Simulation summary

SrCu2Cd(CN)4 (Pm) by r2SCAN → total magnetic moment per atom 0.00 μB/atom
yttrium manganese nitride Y2Mn3N4 (P-1) by r2SCAN → total magnetic moment per atom 0.00 μB/atom
WBiBaCsO6 (F-43m) by r2SCAN → total magnetic moment per atom 0.00 μB/atom
copper magnesium manganese oxide Cu2MgMn3O8 (R-3m) by PBE → total magnetic moment per atom 0.00 μB/atom [expt.: CuMg0.5Mn1.5O4 (alloy, spinel, Fd-3m): saturation moment per atom = 0.546 μB (4.2 K, treated at 700 C in N2, cooled very slowly)]
calcium chromium tungsten oxide Ca2CrWO6 (C2/m) by r2SCAN → total magnetic moment per atom 0.20 μB/atom
lithium barium arsenide Li2BaAs2 (I4/mmm) by r2SCAN → total magnetic moment per atom 0.00 μB/atom
Ag2BrCl (R-3m) by HSE06 → total magnetic moment per atom 0.00 μB/atom
potassium manganese zinc arsenide KMn2Zn2As3 (Pmmm) by r2SCAN → total magnetic moment per atom 0.00 μB/atom